UCuSb₂ (P4/nmm, tetragonal), (100) surface, 12.9 Å film; PBEsol; surface energy: 1.13 J/m²
AuGaTe3 (P-1), (010) surface, 19.2 Å film; PET-OMat-S+D3(BJ) (machine-learned potential); surface energy: 0.44 J/m²
VIr₃In₂ (P4/mmm, tetragonal), (101) surface, 11.2 Å film; r2SCAN (remark: doubtful: it includes the strain energy of another functional's geometry); surface energy: 1.85 J/m²
YFeF₆ (C2/m, monoclinic), (100) surface, 13.1 Å film; SCAN+rVV10 (remark: doubtful: it includes the strain energy of another functional's geometry); surface energy: 1.15 J/m²
K₂TlPO₄ (Imm2, orthorhombic), (100) surface, 14.2 Å film; MACE-MPA-0 (machine-learned potential); surface energy: 0.44 J/m²
erbium orthovanadate (I4₁/a, tetragonal), (001) surface, 5.5 Å film; PET-OMat-S (machine-learned potential); surface energy: 0.62 J/m²
Hg₃S₂Se (Cc, monoclinic), (010) surface, 6.3 Å film; r2SCAN; surface energy: 0.25 J/m²
Cd₂CuP₂O₈ (P1̄, triclinic), (001) surface, 19.5 Å film; r²SCAN+D3(BJ)-ATM; surface energy: 0.56 J/m²
Nb₈Au (I4/mmm, tetragonal), (100) surface, 19.3 Å film; SOGGA (remark: doubtful: it includes the strain energy of another functional's geometry); surface energy: 3.19 J/m²
Rb₂PBr₅ (I4mm, tetragonal), (100) surface, 15.4 Å film; PET-OMat-S (machine-learned potential); surface energy: 0.06 J/m²
NbGa (I4₁/amd, tetragonal), (001) surface, 4.9 Å film; LDA (remark: doubtful: it includes the strain energy of another functional's geometry); surface energy: 1.87 J/m²
CaIr₂Zn₄ (I4/mmm, tetragonal), (101) surface, 12.3 Å film; PBEsol; surface energy: 1.61 J/m²
Sc₆Zr₂O (C2/m, monoclinic), (100) surface, 11.6 Å film; LDA (remark: doubtful: it includes the strain energy of another functional's geometry); surface energy: 1.49 J/m²
BaCaPb (P4/nmm, tetragonal), (101) surface, 8.9 Å film; LDA; surface energy: 0.85 J/m²
Y5PdCu4 (P4/mmm), (110) surface, 7.3 Å film; HSE06 (remark: doubtful: it includes the strain energy of another functional's geometry); surface energy: 1.17 J/m²
Hf₂RuPdBi₂ (I4̄2d, tetragonal), (010) surface, 9.0 Å film; LDA (remark: doubtful: it includes the strain energy of another functional's geometry); surface energy: 1.57 J/m²
Zr₄NiZn₃ (P4/mmm, tetragonal), (110) surface, 9.2 Å film; HSE06 (remark: doubtful: it includes the strain energy of another functional's geometry); surface energy: 1.73 J/m²
HgBiAs (P3m1, trigonal), (112̄0) surface, 6.1 Å film; PET-OMat-S (machine-learned potential); surface energy: 0.24 J/m²
In₆GaSn₂ (C2/m, monoclinic), (100) surface, 18.6 Å film; PBEsol; surface energy: 0.54 J/m²
CsRbO (R3m, rhombohedral), (112̄0) surface, 6.2 Å film; r2SCAN; surface energy: 0.30 J/m²
orthorhombic cesium permanganate (Pnma, orthorhombic), (001) surface, 7.9 Å film; SG4 (remark: doubtful: it includes the strain energy of another functional's geometry); surface energy: 0.06 J/m²
CsRbLa₂O₄ (P6̄m2, hexagonal), (112̄0) surface, 3.7 Å film; LDA (remark: doubtful: it includes the strain energy of another functional's geometry); surface energy: 0.64 J/m²
Pt₂Cu (Cmcm, orthorhombic), (001) surface, 9.7 Å film; TM (remark: doubtful: it includes the strain energy of another functional's geometry); surface energy: 2.45 J/m²
GaAl2AsSb2 (I-4m2), (100) surface, 6.4 Å film; HSE06; surface energy: 0.67 J/m²
RuRh₂Co (R3̄m, rhombohedral), (112̄0) surface, 4.0 Å film; MACE-MPA-0 (machine-learned potential); surface energy: 2.40 J/m²
La₂Au₆Al (P3̄m1, trigonal), (112̄0) surface, 6.3 Å film; HSE12 (remark: doubtful: it includes the strain energy of another functional's geometry); surface energy: 0.90 J/m²
Ca₂Pd₆As₃ (P6̄2m, hexagonal), (101̄0) surface, 12.6 Å film; r²SCAN+SOC (remark: doubtful: it includes the strain energy of another functional's geometry); surface energy: 0.91 J/m²
TaCo₃ (P6₃/mmc, hexagonal), (0001) surface, 10.3 Å film; PET-OMat-S (machine-learned potential); surface energy: 2.36 J/m²
Y₂Hf₂N₃ (C2/m, monoclinic), (010) surface, 5.0 Å film; HISS (remark: doubtful: it includes the strain energy of another functional's geometry); surface energy: 2.06 J/m²
Mg2GeSe4 (I-42m), (101) surface, 15.7 Å film; HSE06; surface energy: 0.31 J/m²
Y₄CN (Imma, orthorhombic), (110) surface, 5.0 Å film; MACE-MPA-0 (machine-learned potential); surface energy: 0.91 J/m²
perovskite InCrO₃, (100) surface, 10.7 Å film; r²SCAN+rVV10 (remark: not the ground state; doubtful: it includes the strain energy of another functional's geometry); surface energy: 1.96 J/m²